Simulation summary

formula; method; remark; valence band offset Ev(film) − Ev(substrate) [eV]; conduction band offset Ec(film) − Ec(substrate) [eV]
InAs(110)/hexagonal BN(0001) interface; r2SCAN+rVV10 with HSE06 band edges; -; 1.64; -3.59
Bi2SiO5(100)/SrTiO3(100) interface, coincidence cell 2; r2SCAN+rVV10 with HSE06 band edges; -; 0.278; 0.680
P42/nmc ZrO2(100) on F-43m YNiBi(110); r2SCAN+rVV10 with HSE06 band edges; -; -4.67; 0.803
CaSe(100)/WSe2(0001) interface; r2SCAN+rVV10 with HSE06 band edges; -; 0.0788; 1.51
Ag2SiS3(001)/BaHBr(001) interface; r2SCAN+rVV10 with HSE06 band edges; -; 0.537; -1.04
R-3m RbNdO2(10-14) on I222 Ag2BaSnSe4(001); r2SCAN+rVV10 with HSE06 band edges; 4f levels left out; -0.299; 3.62
BaMoO4(101)/Ta3N5(001) interface; r2SCAN+rVV10 with HSE06 band edges; -; -2.80; 0.491
F-43m ZnSe(110) on Pm-3m SrTiO3(110); r2SCAN+rVV10 with HSE06 band edges; -; 2.57; 1.58